| Formula | Case | Functional | Remark | Removal energy at the easiest site found, with any ligands taken from the surface [eV] |
|---|---|---|---|---|
| monolayer H-terminated Si(110) (one H per top Si atom) after uptake of a further 3.2 H atoms per nm² | removal of one surface atom as SiH3(g), 1.25 nm² supercell | RPBE//r2SCAN+rVV10 | not checked against measurements; a rebuilt layer, which a real surface needn't reach; an upper bound | 2.54 |
| initially clean Cu(100) after adsorption of 7.9 N atoms per nm² | removal of one surface atom as Cu(g), 1.01 nm² supercell | RPBE//r2SCAN+rVV10 | not checked against measurements; an upper bound | 3.24 |
| initially clean Al(111) after adsorption of 29.0 F atoms per nm² | removal of one surface atom as AlF3(g), 0.83 nm² supercell | rev-vdW-DF2//r2SCAN+rVV10 | not checked against measurements; a rebuilt layer, which a real surface needn't reach; an upper bound | 4.97 |